DFT results

Compound; Space group; System; Functional; Remark; Result
bare rutile SnO2(110); -; ordered monolayer of the amine C12H27N (R-NH2 → RNH2*, R = dodecyl), 4.66 molecules per nm², 2 per cell; optB88-vdW on rev-vdW-DF2 geometries; "this kind of calculation missed its lab check; sensitive to the slab's thickness; such changes were mostly too negative; not every molecule is bonded to the surface"; Φ_coated − Φ_uncoated (step in E_vac at zero band bending) -2.38 eV
O vacancy next to 2 substitutional N on 2 neighboring O sites, near the interface of amorphous HfO₂ on amorphous In₂O₃; -; distance from interface 1 into the amorphous HfO₂: 1.0 Å; r2SCAN meta-GGA; "one site in one model; a metastable level in HSE06; involves a charge at which two N have bonded as N2 or its anion; a nearby site is lower; a lower state of another sort isn't counted; the defect moves or rebonds away from this site; includes a wider rearrangement of the stack; the same calculation in HSE06 missed its lab check"; +4/+3 trap level above the valence band edge of amorphous In₂O₃ 0.75 eV
ZrO₂:Nd (Pca2₁, 6.25% cation-site substitution, 1.56% of O sites vacant for charge balance); -; uniform cation-plane-crossing switching path through Pbcm (oxygen crosses), (001) film, ε_biax = -2%, one quasirandom Zr₃₀Nd₂O₆₃ cell; r2SCAN+rVV10; not checked against measurements; "ferroelectric switching barrier 116.5 meV per formula unit; energy of the switched state relative to the initial state, with the dopant sites unchanged 3.9 meV per formula unit; spontaneous polarization Ps (half the switched charge along c) 64.1 μC/cm²"
GaAlAs₂ (P-4m2) doped with silicon to 6.8×10²⁰ cm⁻³ (6.25% of the aluminum sites); -; ordered alloy, neutral dopants in a periodic supercell, undoped r2SCAN lattice parameters, without SOC; TASK on r2SCAN geometries; not checked against measurements; "Γ-valley energy relative to the conduction band minimum in the undoped host 0.160 eV; doping-induced shift of the Γ valley relative to the conduction band edge 0.002 eV; height of the conduction valley at 0.94 of the Γ-to-M distance above the conduction band minimum in the pristine host 0.352 eV; Δ(E_valley − E_CBM) on doping for the conduction valley at fraction 0.94 from Γ toward M -0.002 eV"
Ru(hfac)2(CO)2 adsorbed on Ru(0001) precovered with 23.9 B per nm²; -; 1.59 nm² cell, hfac: hexafluoroacetylacetonate; rev-vdW-DF2; the search may have missed a lower arrangement of the layer; "q_Bader(ads) -1.40 e; adsorption-induced work function shift Δφ 0.62 eV; highest-frequency harmonic mode of the adsorbate 3158 cm⁻¹"
2H-MoSe2 (P63/mmc) with Ge on 2.08% of the Se sites (6.7×10²⁰ cm⁻³); -; bulk layered crystal, periodic array of neutral dopants, at the undoped r2SCAN+rVV10 lattice, no spin-orbit coupling; LAK on r2SCAN+rVV10 geometries; "not checked against measurements; the valence band edge is ill-defined"; "calculated centre of gravity of the impurity band in the band gap above the top of the valence band 0.46 eV; calculated energy of the in-gap impurity band bottom with respect to the valence band edge 0.40 eV; calculated energy above the VBM of the top of the impurity band in the bandgap 0.57 eV; in-gap impurity band (IB) occupancy 0.0 %; in-gap IB weight on Ge 28 %; degree of localisation of the in-gap impurity band on the atoms neighbouring Ge 26 %"
amorphous InGaZnO_x (In/Ga/Zn molar ratio 1/3/2); -; O atom (bonded to 2 In and 2 Zn at 1.95 to 2.59 Å), pristine, quenched model 6; LAK on r2SCAN geometries; "such values missed their lab check; a learned potential made the glass"; oxygen-17 quadrupolar coupling C_Q 3.77 MHz
hexagonal La2O3; P-3m1; Cr on La's site, net spin 3 μB at charge 0 and 4 μB at charge -1; DD-r2SCAN; such values missed their lab check; "Eem^vert (e⁻ capture, initial q = 0) 0.64 eV; vertical excitation energy from the defect level to the CBM, initial charge state -1 4.41 eV"
antipolar orthorhombic (Pbca) Hf0.75Zr0.25O2 with Mg on 3.12% of the cation sites and compensating vacancies on 1.56% of the O sites; -; stress-free, one quasi-random Hf23Zr8MgO63 cell; r2SCAN+rVV10; not checked against measurements; "shortest axis of the pseudocubic unit cell 5.000 Å; pseudocubic lattice parameter bpc, with apc ≤ bpc ≤ cpc 5.068 Å; largest of the three pseudocubic cell lengths 5.222 Å"
cyclo[CH₂CH₂CH₂CH₂CH₂CH₂]* + * → cyclo[CH₂CH₂CH₂CH₂CH₂CH]* + H* on Mo/Si-terminated MoSi₂(110) of the tetragonal polymorph; -; -; rev-vdW-DF2; -; "length of the breaking C-H bond in the transition state 1.77 Å; ν‡ (magnitude of the imaginary frequency, fixed slab) 530 cm⁻¹; q_ads(TS), net Bader charge -0.52 e; change in forward activation energy on including zero-point energy -0.15 eV"
amorphous Y₂Si₂O₇ network; -; reaction Si-O + NH3 → Si-NH2 + H-O of one molecule with one Si-O bond, scission of a representative 1.67 Å bond, with 4 O around the attacked silicon and 2 Si subtending 123° at the leaving oxygen; rev-vdW-DF2 on r2SCAN+rVV10 geometries; "barely checked against measurements; a learned potential made the glass; other bonds change too; probably about 0.2 eV too low, to judge by coupled cluster on molecules; the search is unsure in glasses with a metal"; energy of the transition state with respect to the separated reactants (free molecule and glass) 2.61 eV
polar orthorhombic (Pca21) ZrO2 with C on 1.56% of the anion sites and compensating vacancies on 1.56% of the O sites; -; stress-free, Zr32CO62 cell; r2SCAN+rVV10; not checked against measurements; "cell length a 5.248 Å; lattice constant b 5.083 Å; lattice parameter c 5.105 Å"
hydroxylated monoclinic HfO2(001), with 7.6 bridging OH per nm²; -; "C atom (in C11H24N3Zr; bonded to H, 2 C and Zr) of reacted ZrCp(NMe2)3 (turned into C11H24N3Zr (with H from the slab, on Hf and O)), coverage 0.95 per nm²"; r2SCAN+rVV10; other products may be lower; "r(C-H) 1.09 Å; minimum C–C bond length 1.44 Å; max. C-C bond distance 1.45 Å; r(C-Zr) 2.50 Å; perpendicular height above the outermost heavy atom of the adsorbate-free substrate 1.5 Å"
amorphous InGaO_x (In/Ga = 1/1); -; "O atom (bonded to 2 Ga; 2.94 Å from the defect) at interstitial H (charge +1; as a hydroxyl; nearest metals In at 2.5 Å, In at 2.6 Å, In at 2.7 Å, Ga at 2.8 Å and Ga at 2.8 Å)"; r2SCAN meta-GGA; "not checked against measurements; a learned potential made the glass; includes a lasting rearrangement of the glass; without the cell's charged background, about 0.2 eV higher per unit of positive charge; with the core hole its sign may differ"; "O 1s binding energy shift in the initial-state approximation, relative to the O mean in the pristine film -0.79 eV; initial-state chemical shift of the O 1s XPS binding energy from the same atom's defect-free value -0.11 eV"
reconstructed C54 TiSi₂(001) slab with 11.5 I per nm² adsorbed; -; removal of one surface atom as TiI4(g), 1.57 nm^2 surface supercell; RPBE//r2SCAN+rVV10; "not checked against measurements; a rebuilt layer, which a real surface needn't reach; an upper bound"; minimum removal energy over the sites sampled, any ligands coming from the surface -1.40 eV
α-cristobalite SiO2(101) with 4.9 single silanols per nm²; -; "reaction O-AlMeCl* + N2O → O-AlCl(OMe)* + N2 (oxidant's insertion; following O-H* + AlMe2Cl → O-AlMeCl* + CH4; the grafted Al is bonded to one O and one OH of the surface), 1.63 nm² cell"; transition-state theory on rev-vdW-DF2//r2SCAN+rVV10; not checked against measurements; "log10 of the reaction rate per free site (s⁻¹) from the gas phase at 1 Torr and 100 °C -16.2; log10 of the reaction rate per free site (s⁻¹) from the gas phase at 1 Torr and 200 °C -12.2; log10 of the reaction rate per free site (s⁻¹) from the gas phase at 1 Torr and 300 °C -9.6; log10 of the reaction rate per free site (s⁻¹) from the gas phase at 1 Torr and 400 °C -7.7; log10(k/s⁻¹) from the adsorbed state at 100 °C -8.7; log10(k/s⁻¹) from the adsorbed state at 200 °C -4.2"